Simulation summary

Q: What does r2SCAN give for an O atom (bonded to 2 Ga and 1 Zn; 3.62 Å from the defect) at interstitial H (charge -1; as a hydroxyl; nearest metals Ga at 2.3 Å, Ga at 2.4 Å, Ga at 2.6 Å, Ga at 2.7 Å and Zn at 3.1 Å) in amorphous Ga-Zn oxide (Ga:Zn = 5:1) (remark: such values missed their lab check; a learned potential made the glass; metals trap two of the electrons)?
A: The ¹⁷O quadrupole coupling C_Q (eQV_zz/h) is 5.25 MHz and the electric field gradient asymmetry parameter is 0.59.

Q: What does HSE06 on r2SCAN geometries give for an O atom (bonded to 1 Ga and 3 Zn; 2.76 Å from the defect) at an O vacancy (charge 0; the missing O was bonded to 2 Ga and 2 Zn; nearest metals Ga at 1.5 Å, Zn at 1.5 Å, Ga at 1.9 Å, Zn at 2.9 Å and Ga at 3.5 Å) in amorphous Ga-Zn-O with Ga:Zn = 1:2 (remark: such values missed their lab check; a learned potential made the glass; the sign means little, as η is near 1)?
A: The ¹⁷O quadrupole coupling C_Q (eQV_zz/h) is -1.48 MHz.

Task: estimate the LAK on r2SCAN geometries result for an O atom (bonded to 1 In, 1 Ga and 1 Zn; 3.18 Å from the defect) at interstitial H (charge -1; as a hydroxyl; nearest metals Ga at 2.3 Å, Ga at 2.3 Å, Ga at 2.7 Å, In at 2.8 Å and In at 2.9 Å) in amorphous indium gallium zinc oxide with an atomic ratio of In:Ga:Zn = 2:3:1 (remark: such values missed their lab check; a learned potential made the glass; metals trap two of the electrons, and in HSE06 such forms are almost never as stable as charge +1).
Answer: ¹⁷O quadrupole coupling C_Q (eQV_zz/h) 4.56 MHz

Q: What does r2SCAN give for an O atom (bonded to 1 In and 2 Ga; 3.35 Å from the defect) at interstitial H (charge -1; as H on metal; nearest metals Ga at 1.6 Å, Ga at 2.0 Å, Ga at 2.9 Å, Ga at 3.0 Å and In at 3.1 Å) in amorphous In-Ga-O with In:Ga = 1:2 (remark: such values missed their lab check; a learned potential made the glass; usually not the lowest form at this charge)?
A: The ¹⁷O quadrupole coupling C_Q (eQV_zz/h) is 5.33 MHz and the electric field gradient asymmetry parameter is 0.65.

Q: What does LAK on r2SCAN geometries give for an O atom (bonded to 4 In; 3.09 Å from the defect) at an O vacancy holding two H (charge +2; as one H on metal and a hydroxyl; the missing O was bonded to 2 In and 2 Zn; nearest metals In at 1.9 Å, Zn at 2.1 Å, Zn at 2.2 Å, In at 2.6 Å and Zn at 3.7 Å) in amorphous indium gallium zinc oxide with an atomic ratio of In:Ga:Zn = 5:1:3 (remark: such values missed their lab check; a learned potential made the glass)?
A: The ¹⁷O quadrupole coupling C_Q (eQV_zz/h) is 1.97 MHz.

Task: estimate the r2SCAN result for an O atom (bonded to 2 Ga and 1 Zn; 2.90 Å from the defect) at an O vacancy with one H 3.6 Å away (charge -1; as H on metal; the missing O was bonded to 2 In and 1 Zn; the metals nearest to the vacant site are Zn at 1.4 Å, Ga at 1.5 Å, In at 2.4 Å, Zn at 2.9 Å and Zn at 3.5 Å) in a-InGaZnO$_{4}$ (cooling rate 3 K/ps) (remark: such values missed their lab check; a learned potential made the glass; metals trap two of the electrons, and in HSE06 such forms are almost never as stable as charge +1).
Answer: ¹⁷O quadrupole coupling C_Q (eQV_zz/h) 3.99 MHz and electric field gradient asymmetry parameter 0.58

Task: estimate the HSE06 on r2SCAN geometries result for an O atom (bonded to 4 In; 3.45 Å from the defect) at an O vacancy (charge 0; the missing O was bonded to 3 In; nearest metals In at 1.6 Å, In at 2.2 Å, In at 2.6 Å, In at 2.8 Å and Ga at 3.0 Å) in amorphous In-Ga-O with In:Ga = 3:1 (remark: such values missed their lab check; a learned potential made the glass).
Answer: ¹⁷O quadrupole coupling C_Q (eQV_zz/h) -1.45 MHz

Q: What does LAK on r2SCAN geometries give for an O atom (bonded to 1 In and 2 Zn; 2.60 Å from the defect) at an O vacancy holding one H (charge +1; as H on metal; the missing O was bonded to 3 In and 1 Zn; nearest metals In at 2.1 Å, In at 2.2 Å, Zn at 2.2 Å, In at 2.4 Å and Ga at 2.9 Å) in amorphous indium gallium zinc oxide with an atomic ratio of In:Ga:Zn = 3:1:1 (remark: such values missed their lab check; a learned potential made the glass)?
A: The ¹⁷O quadrupole coupling C_Q (eQV_zz/h) is 4.78 MHz.

Q: What does r2SCAN give for an O atom (bonded to 1 In and 2 Ga; 3.69 Å from the defect) at an O vacancy holding one H (charge -1; as H on metal; the missing O was bonded to 1 In and 2 Ga; nearest metals Ga at 1.8 Å, In at 2.1 Å, Ga at 2.1 Å, Ga at 3.4 Å and Ga at 3.6 Å) in amorphous In-Ga-O with In:Ga = 1:5 (remark: such values missed their lab check; a learned potential made the glass; metals trap two of the electrons, and in HSE06 such forms are almost never as stable as charge +1)?
A: The ¹⁷O quadrupole coupling C_Q (eQV_zz/h) is 4.75 MHz and the electric field gradient asymmetry parameter is 0.49.

Q: What does HSE06 on r2SCAN geometries give for an O atom (bonded to 4 In; 2.58 Å from the defect) at interstitial H (charge +1; as a hydroxyl; nearest metals In at 2.5 Å, In at 2.6 Å, In at 2.6 Å, In at 2.8 Å and In at 3.1 Å) in amorphous indium gallium zinc oxide with an atomic ratio of In:Ga:Zn = 10:1:1 (remark: such values missed their lab check; a learned potential made the glass; includes a lasting rearrangement of the glass)?
A: The ¹⁷O quadrupole coupling C_Q (eQV_zz/h) is -2.42 MHz.

Q: What does r2SCAN give for an O atom (bonded to 3 Ga; 1.97 Å from the defect) at an O vacancy with one H 3.0 Å away (charge -1; as H on metal; the missing O was bonded to 3 Ga; the metals nearest to the vacant site are Ga at 1.0 Å, Ga at 1.8 Å, Ga at 2.5 Å, Ga at 3.0 Å and Ga at 3.2 Å) in amorphous Ga$_{2}$O$_{3}$ (remark: such values missed their lab check; a learned potential made the glass; metals trap two of the electrons; includes a lasting rearrangement of the glass)?
A: The ¹⁷O quadrupole coupling C_Q (eQV_zz/h) is 3.64 MHz and the electric field gradient asymmetry parameter is 0.42.

Q: What does HSE06 on r2SCAN geometries give for an O atom (bonded to 3 In and 1 Ga at 2.04 to 2.32 Å) in amorphous In-Ga-O with In:Ga = 2:1 (defect-free, melt-quenched sample 6) (remark: such values missed their lab check; a learned potential made the glass)?
A: The ¹⁷O quadrupole coupling C_Q (eQV_zz/h) is -2.52 MHz.

Q: What does LAK on r2SCAN geometries give for an O atom (bonded to 1 Ga and 2 Zn; 1.80 Å from the defect) at interstitial H (charge -1; as a hydroxyl; nearest metals Zn at 2.5 Å, Zn at 2.6 Å, Ga at 2.7 Å, In at 2.9 Å and Zn at 3.0 Å) in amorphous indium gallium zinc oxide with an atomic ratio of In:Ga:Zn = 1:1:2 (remark: such values missed their lab check; a learned potential made the glass; metals trap two of the electrons, and in HSE06 such forms are almost never as stable as charge +1; includes a lasting rearrangement of the glass)?
A: The ¹⁷O quadrupole coupling C_Q (eQV_zz/h) is -3.72 MHz.

Q: What does LAK on r2SCAN geometries give for an O atom (bonded to 3 In and 2 Zn; 3.43 Å from the defect) at interstitial H (charge +1; as a hydroxyl; nearest metals Zn at 2.5 Å, In at 2.6 Å, In at 2.6 Å, In at 3.3 Å and Zn at 3.4 Å) in amorphous indium gallium zinc oxide with an atomic ratio of In:Ga:Zn = 4:1:1 (remark: such values missed their lab check; a learned potential made the glass)?
A: The ¹⁷O quadrupole coupling C_Q (eQV_zz/h) is -1.80 MHz.

Task: estimate the r2SCAN result for an O atom (neighbours In at 2.06 Å (which has 5 O), In at 2.09 Å (4 O), In at 2.10 Å (5 O); 2.63 Å from the defect) at interstitial H (charge -1; as H on metal; nearest metals Zn at 1.8 Å, In at 2.0 Å, In at 3.3 Å, In at 3.3 Å and In at 3.4 Å) in amorphous In-Zn oxide (In:Zn = 5:1) (remark: such values missed their lab check; a learned potential made the glass; usually not the lowest form at this charge).
Answer: ¹⁷O quadrupole coupling C_Q (eQV_zz/h) 4.53 MHz and electric field gradient asymmetry parameter 0.15

Q: What does r2SCAN give for an O atom (bonded to 1 In and 2 Ga; 3.73 Å from the defect) at an O vacancy with one H 2.2 Å away (charge -1; as H on metal; the missing O was bonded to 2 In and 2 Ga; the metals nearest to the vacant site are In at 1.5 Å, Zn at 1.7 Å, In at 2.3 Å, Ga at 2.8 Å and Ga at 3.7 Å) in amorphous indium gallium zinc oxide with an atomic ratio of In:Ga:Zn = 4:2:3 (remark: such values missed their lab check; a learned potential made the glass; metals trap two of the electrons, and in HSE06 such forms are almost never as stable as charge +1; the sign means little, as η is near 1)?
A: The ¹⁷O quadrupole coupling C_Q (eQV_zz/h) is 3.19 MHz and the electric field gradient asymmetry parameter is 0.90.

Task: estimate the HSE06 on r2SCAN geometries result for an O atom (bonded to 2 In and 1 Zn at 1.94 to 2.10 Å) in amorphous In-Zn oxide (In:Zn = 2:1) (defect-free, quenched sample 3) (remark: such values missed their lab check; a learned potential made the glass).
Answer: ¹⁷O quadrupole coupling C_Q (eQV_zz/h) 5.34 MHz

Task: estimate the r2SCAN result for an O atom (bonded to 1 In, 2 Ga and 1 Zn; 3.81 Å from the defect) at an O vacancy (charge 0; the missing O was bonded to 3 Ga; nearest metals Ga at 2.2 Å, Ga at 2.3 Å, Ga at 2.3 Å, Zn at 2.8 Å and Ga at 3.1 Å) in amorphous indium gallium zinc oxide with an atomic ratio of In:Ga:Zn = 1:4:1 (remark: such values missed their lab check; a learned potential made the glass; includes a lasting rearrangement of the glass).
Answer: ¹⁷O quadrupole coupling C_Q (eQV_zz/h) -2.30 MHz and electric field gradient asymmetry parameter 0.73

Q: What does HSE06 on r2SCAN geometries give for an O atom (bonded to 1 In and 3 Zn at 1.89 to 2.19 Å) in amorphous In-Zn-O with In:Zn = 1:5 (defect-free, melt-quenched sample 6) (remark: such values missed their lab check; a learned potential made the glass)?
A: The ¹⁷O quadrupole coupling C_Q (eQV_zz/h) is 2.40 MHz.

Q: What does LAK on r2SCAN geometries give for an O atom (bonded to 1 In and 3 Zn; 3.49 Å from the defect) at an O vacancy holding two H (charge +2; as one H on metal and a hydroxyl; the missing O was bonded to 3 In and 1 Zn; nearest metals Zn at 1.9 Å, In at 2.1 Å, In at 2.2 Å, Ga at 3.7 Å and In at 3.8 Å) in amorphous indium gallium zinc oxide with an atomic ratio of In:Ga:Zn = 2:1:2 (remark: such values missed their lab check; a learned potential made the glass)?
A: The ¹⁷O quadrupole coupling C_Q (eQV_zz/h) is -1.62 MHz.

Q: What does r2SCAN give for an O atom (bonded to 3 In; 3.99 Å from the defect) at an O vacancy holding one H (charge +1; as H on metal; the missing O was bonded to 4 In; nearest metals In at 2.0 Å, In at 2.1 Å, In at 2.2 Å, In at 2.9 Å and In at 3.5 Å) in amorphous In$_{2}$O$_{3}$ (remark: such values missed their lab check; a learned potential made the glass)?
A: The ¹⁷O quadrupole coupling C_Q (eQV_zz/h) is 4.76 MHz and the electric field gradient asymmetry parameter is 0.78.

Task: estimate the HSE06 on r2SCAN geometries result for an O atom (bonded to 2 In and 2 Zn at 1.89 to 2.33 Å) in amorphous In-Zn oxide (In:Zn = 1:2) (defect-free, quenched sample 7) (remark: such values missed their lab check; a learned potential made the glass).
Answer: ¹⁷O quadrupole coupling C_Q (eQV_zz/h) 2.26 MHz

Q: What does LAK on r2SCAN geometries give for an O atom (neighbours Ga at 1.84 Å (which has 4 O), Ga at 1.85 Å (4 O), Ga at 2.10 Å (4 O); 2.41 Å from the defect) at interstitial H (charge -1; as H on metal; nearest metals Ga at 1.6 Å, Zn at 1.8 Å, Ga at 2.9 Å, Ga at 3.2 Å and Zn at 3.2 Å) in amorphous Ga-Zn-O with Ga:Zn = 2:1 (remark: such values missed their lab check; a learned potential made the glass; usually not the lowest form at this charge)?
A: The ¹⁷O quadrupole coupling C_Q (eQV_zz/h) is 5.91 MHz and the electric field gradient asymmetry parameter is 0.66.

Q: What does HSE06 on r2SCAN geometries give for an O atom (neighbours Ga at 1.83 Å (which has 4 O), Ga at 1.87 Å (4 O), Zn at 1.93 Å (3 O); 2.88 Å from the defect) at an O vacancy holding two H (charge 0; as two H on metals; the missing O was bonded to 2 Ga and 1 Zn; nearest metals Ga at 1.8 Å, Ga at 2.1 Å, Zn at 2.1 Å, Ga at 3.5 Å and Zn at 3.7 Å) in amorphous Ga-Zn oxide (Ga:Zn = 1:1) (remark: such values missed their lab check; a learned potential made the glass)?
A: The ¹⁷O quadrupole coupling C_Q (eQV_zz/h) is 5.59 MHz and the electric field gradient asymmetry parameter is 0.12.